Simulation summary

DFT-r2SCAN run on β-Ga2O3 [C2/m], N on O's site next to interstitial H, in its lowest form at each charge (remark: not checked against measurements) finished: minimum principal component of the elastic dipole tensor for q = 0 (positive = expansive) = 2.1 eV, intermediate eigenvalue of the elastic dipole tensor in charge state 0 (positive for lattice expansion) = 4.1 eV, highest principal component of the elastic dipole tensor, P_max (charge state 0, positive for expansion of the host) = 5.2 eV
DD-r2SCAN run on wurtzite AlN [P63mc], Au on Al's site, in its lowest form at each charge (remark: not checked against measurements) finished: minimum principal component of the elastic dipole tensor for q = 0 (positive = expansive) = 9.4 eV, intermediate eigenvalue of the elastic dipole tensor in charge state 0 (positive for lattice expansion) = 11.3 eV, highest principal component of the elastic dipole tensor, P_max (charge state 0, positive for expansion of the host) = 17.3 eV
DFT-r2SCAN run on α-Al2O3 [R-3c], Ge on Al's site next to a vacancy of Al, in the lowest form on its migration path (remark: a rival form or path lies close; not checked against measurements) finished: algebraically smallest eigenvalue of P_ij, the elastic dipole tensor, in the -2 charge state with E_F at the valence-band edge (positive if the crystal expands) = 2.4 eV, elastic dipole tensor, middle principal component, q = -2, E_F at VBM, positive if the defect expands the lattice = 13.1 eV, highest principal component of the elastic dipole tensor, P_max (charge state -2, Fermi level at the valence band maximum, positive for expansion of the host) = 13.1 eV
DFT-HSE06 run on hafnon (HfSiO4), lanthanum dopant on a hafnium site, in its lowest form at each charge (remark: the supercell may bias an open shell's anisotropy; not checked against measurements) finished: algebraically smallest eigenvalue of P_ij, the elastic dipole tensor, in the +1 charge state with E_F at the valence-band edge (positive if the crystal expands) = 25.1 eV, elastic dipole tensor, middle principal component, q = +1, E_F at VBM, positive if the defect expands the lattice = 25.8 eV, highest principal component of the elastic dipole tensor, P_max (charge state +1, Fermi level at the valence band maximum, positive for expansion of the host) = 36.6 eV
DFT-PBEsol run on diamond (C), gallium interstitial, in the lowest form on its migration path (remark: a rival form or path lies close; the same calculation in r2SCAN missed its lab check) finished: algebraically smallest eigenvalue of P_ij, the elastic dipole tensor, in the +1 charge state with E_F at the valence-band edge (positive if the crystal expands) = 34.9 eV, elastic dipole tensor, middle principal component, q = +1, E_F at VBM, positive if the defect expands the lattice = 51.5 eV, highest principal component of the elastic dipole tensor, P_max (charge state +1, Fermi level at the valence band maximum, positive for expansion of the host) = 81.9 eV
DFT-HSE06 run on monoclinic ZrO2 [P21/c], Ti on Zr's site, in its lowest form at each charge (remark: the supercell may bias an open shell's anisotropy; not checked against measurements) finished: algebraically smallest eigenvalue of P_ij, the elastic dipole tensor, in the -1 charge state with E_F at the valence-band edge (positive if the crystal expands) = -5.6 eV, elastic dipole tensor, middle principal component, q = -1, E_F at VBM, positive if the defect expands the lattice = -4.6 eV, highest principal component of the elastic dipole tensor, P_max (charge state -1, Fermi level at the valence band maximum, positive for expansion of the host) = -0.2 eV
DFT-r2SCAN run on diamond cubic Si [Fd-3m, no. 227], substitutional nitrogen, in its lowest form at each charge finished: algebraically smallest eigenvalue of P_ij, the elastic dipole tensor, in the -1 charge state with E_F at the valence-band edge (positive if the crystal expands) = -19.8 eV, elastic dipole tensor, middle principal component, q = -1, E_F at VBM, positive if the defect expands the lattice = -19.8 eV, highest principal component of the elastic dipole tensor, P_max (charge state -1, Fermi level at the valence band maximum, positive for expansion of the host) = 0.9 eV
DFT-r2SCAN run on 4H-SiC, platinum interstitial, in its lowest form at each charge (remark: not checked against measurements) finished: minimum principal component of the elastic dipole tensor for q = 0 (positive = expansive) = 20.5 eV, intermediate eigenvalue of the elastic dipole tensor in charge state 0 (positive for lattice expansion) = 29.6 eV, highest principal component of the elastic dipole tensor, P_max (charge state 0, positive for expansion of the host) = 44.9 eV
DFT-r2SCAN run on alpha-quartz SiO2 [P3221, no. 154], beryllium interstitial, in the lowest form on its migration path (remark: not checked against measurements) finished: algebraically smallest eigenvalue of P_ij, the elastic dipole tensor, in the +2 charge state with E_F at the valence-band edge (positive if the crystal expands) = -1.2 eV, elastic dipole tensor, middle principal component, q = +2, E_F at VBM, positive if the defect expands the lattice = -0.5 eV, highest principal component of the elastic dipole tensor, P_max (charge state +2, Fermi level at the valence band maximum, positive for expansion of the host) = 0.4 eV
DFT-r2SCAN run on rutile SnO2 [P42/mnm, no. 136], hafnium dopant on a tin site, in its lowest form at each charge (remark: not checked against measurements) finished: minimum principal component of the elastic dipole tensor for q = 0 (positive = expansive) = 1.5 eV, intermediate eigenvalue of the elastic dipole tensor in charge state 0 (positive for lattice expansion) = 2.5 eV, highest principal component of the elastic dipole tensor, P_max (charge state 0, positive for expansion of the host) = 2.7 eV
RPBE run on theta-CuAl2, antimony dopant on a copper site (remark: not checked against measurements) finished: lowest principal value of the force dipole tensor (positive when it dilates the crystal) = 10.5 eV, middle principal value of the elastic dipole tensor P_ij (positive = expands the crystal) = 10.5 eV, P_1 (elastic dipole principal values ordered P_1 ≥ P_2 ≥ P_3, positive for dilatation of the crystal) = 17.9 eV
DFT-HSE06 run on Si2N2O [Cmc21, no. 36], carbon dopant on a nitrogen site, in its lowest form at each charge (remark: not checked against measurements) finished: algebraically smallest eigenvalue of P_ij, the elastic dipole tensor, in the +1 charge state with E_F at the valence-band edge (positive if the crystal expands) = -0.1 eV, elastic dipole tensor, middle principal component, q = +1, E_F at VBM, positive if the defect expands the lattice = 1.6 eV, highest principal component of the elastic dipole tensor, P_max (charge state +1, Fermi level at the valence band maximum, positive for expansion of the host) = 5.6 eV
DFT-HSE06 run on ferroelectric orthorhombic HfO2, boron interstitial, in the lowest form on its migration path (remark: a rival form or path lies close; not checked against measurements) finished: algebraically smallest eigenvalue of P_ij, the elastic dipole tensor, in the -1 charge state with E_F at the valence-band edge (positive if the crystal expands) = -1.8 eV, elastic dipole tensor, middle principal component, q = -1, E_F at VBM, positive if the defect expands the lattice = 10.6 eV, highest principal component of the elastic dipole tensor, P_max (charge state -1, Fermi level at the valence band maximum, positive for expansion of the host) = 19.6 eV
DFT-HSE06 run on β-Si3N4, silicon–boron complex (Si(N)–B(Si)), in its lowest form at each charge (remark: the supercell may bias an open shell's anisotropy; not checked against measurements) finished: algebraically smallest eigenvalue of P_ij, the elastic dipole tensor, in the +1 charge state with E_F at the valence-band edge (positive if the crystal expands) = -11.6 eV, elastic dipole tensor, middle principal component, q = +1, E_F at VBM, positive if the defect expands the lattice = 18.0 eV, highest principal component of the elastic dipole tensor, P_max (charge state +1, Fermi level at the valence band maximum, positive for expansion of the host) = 21.7 eV
DD-r2SCAN run on alpha-GaN, strontium dopant on a gallium site, in its lowest form at each charge (remark: not checked against measurements) finished: algebraically smallest eigenvalue of P_ij, the elastic dipole tensor, in the +1 charge state with E_F at the valence-band edge (positive if the crystal expands) = 17.7 eV, elastic dipole tensor, middle principal component, q = +1, E_F at VBM, positive if the defect expands the lattice = 22.9 eV, highest principal component of the elastic dipole tensor, P_max (charge state +1, Fermi level at the valence band maximum, positive for expansion of the host) = 23.0 eV
DD-r2SCAN run on HfZrO4 [Pc, no. 7], hydrogen–vacancy complex (H(i)–V(O)), an ordered alloy, in its lowest form at each charge (remark: not checked against measurements) finished: algebraically smallest eigenvalue of P_ij, the elastic dipole tensor, in the -3 charge state with E_F at the valence-band edge (positive if the crystal expands) = -5.5 eV, elastic dipole tensor, middle principal component, q = -3, E_F at VBM, positive if the defect expands the lattice = 9.6 eV, highest principal component of the elastic dipole tensor, P_max (charge state -3, Fermi level at the valence band maximum, positive for expansion of the host) = 15.5 eV